Crystal  Symmetry  Case  Functional  Theoretical electronic band gap [eV]  observed
wurtzite BeS  No. 186  at a pressure of 1.5 GPa  DFT (LDA)  3.42  BeS (F-43m) at ambient pressure: band gap 5.5 eV